Simulation summary

Calculations on CuRuO5 (space group #10) with r2SCAN+rVV10 yield a ΔE_f of -0.76 eV per atom.
Calculations on Ag5Au3Si2 (space group #63) with r2SCAN yield a ΔE_f of -0.03 eV per atom.
Calculations on CrNbO5 (space group #1) with r2SCAN+U+rVV10 yield a ΔE_f of -2.31 eV per atom.
Calculations on Sr2Mo2O5 (space group #63) with r2SCAN yield a ΔE_f of -2.49 eV per atom.